Calculated properties

At the DFT-LDA level, a (100)-oriented surface of ScAlGe in C2/m (16.4 Å film) (remark: doubtful: it includes the strain energy of another functional's geometry) shows a surface energy of 1.2 J/m^2.

At the HSEsol level, a (001)-oriented surface of CrPd4 in I4/m (3.9 Å film) (remark: not the ground state; doubtful: it includes the strain energy of another functional's geometry) shows a surface energy of 1.7 J/m^2.

At the r2SCAN meta-GGA level, a (11-20)-oriented surface of SrTiO3 in R-3 (8.0 Å film) shows a surface energy of 0.7 J/m^2.

According to MACE-MPA-0 (machine-learned potential), a (110)-oriented surface of Pd2AgSn in Fm-3m (6.8 Å film) has a surface energy of 0.8 J/m^2.

According to SevenNet-l3i5 (machine-learned potential), the (11-20) surface of PtCoGe in P3m1 (6.1 Å film) has a surface energy of 1.2 J/m^2.

At the r2SCAN meta-GGA level, a (110)-oriented surface of CrRh in P4/mmm (7.4 Å film) (remark: doubtful: the reference from which the result counts may be unsound) shows a surface energy of 1.7 J/m^2.

According to HSEsol, a (110)-oriented surface of MoRu3Al2 in P4/mmm (8.4 Å film) (remark: doubtful: it includes the strain energy of another functional's geometry) has a surface energy of 2.9 J/m^2.

According to GGA-PBEsol, a (100)-oriented surface of FeCo3Pd3 in Imm2 (6.6 Å film) has a surface energy of 2.3 J/m^2.

According to BEEF-vdW, a (010)-oriented surface of Al5P2As2Sb in Cm (8.0 Å film) (remark: doubtful: it includes the strain energy of another functional's geometry) has a surface energy of 0.8 J/m^2.

According to GGA-PBEsol, a (11-20)-oriented surface of LaLuO3 in P63/mmc (3.8 Å film) has a surface energy of 1.0 J/m^2.

According to GGA-PBEsol, the (100) surface of Pd2Al in Pnma (5.4 Å film) has a surface energy of 1.9 J/m^2.

According to HSE06 hybrid DFT, a (001)-oriented surface of La5Ga2 in C2/c (8.7 Å film) (remark: doubtful: it includes the strain energy of another functional's geometry) has a surface energy of 0.8 J/m^2.

At the DFT-LDA level, the (100) surface of TiVAs in P4/nmm (10.6 Å film) (remark: doubtful: it includes the strain energy of another functional's geometry) shows a surface energy of 2.3 J/m^2.

According to vdW-DF-cx, a (110)-oriented surface of ScZrIrAg in F-43m (9.3 Å film) (remark: doubtful: it includes the strain energy of another functional's geometry) has a surface energy of 1.6 J/m^2.

According to optB88-vdW, a (0001)-oriented surface of Pt2AuTe3 in P-3m1 (15.3 Å film) (remark: doubtful: it includes the strain energy of another functional's geometry) has a surface energy of 0.4 J/m^2.

According to DFT-LDA, a (11-20)-oriented surface of ScSe in P63/mmc (3.7 Å film) (remark: doubtful: it includes the strain energy of another functional's geometry) has a surface energy of 0.8 J/m^2.

At the r2SCAN meta-GGA level, a (11-20)-oriented surface of bcc V (10.7 Å film) shows a surface energy of 2.6 J/m^2. As measured, V (bcc, Im-3m) has a mean surface energy of 2.5 J/m².

At the MEAM (force field) level, a (100)-oriented surface of Cr5Co in Cmmm (5.9 Å film) shows a surface energy of 1.9 J/m^2.

According to GGA-PBEsol, a (100)-oriented surface of RbLiCl2 in Cmcm (10.2 Å film) has a surface energy of 0.3 J/m^2.

According to GGA-PBEsol, the (100) surface of RbCuO2 in Cmcm (12.1 Å film) has a surface energy of 0.2 J/m^2.

At the HSE06 hybrid DFT level, a (010)-oriented surface of La2SnO5 in Pbam (9.7 Å film) shows a surface energy of 1.3 J/m^2.

At the r2SCAN meta-GGA level, a (001)-oriented surface of Li2SnF6 in P42/mnm (13.8 Å film) shows a surface energy of 0.3 J/m^2.

At the r2SCAN meta-GGA level, the (110) surface of ZrTi2V2N5 in I4/mmm (6.4 Å film) shows a surface energy of 1.1 J/m^2.

At the HSE06 hybrid DFT level, a (100)-oriented surface of MnPt7Ge2 in I4/mmm (3.9 Å film) (remark: doubtful: it includes the strain energy of another functional's geometry) shows a surface energy of 1.7 J/m^2.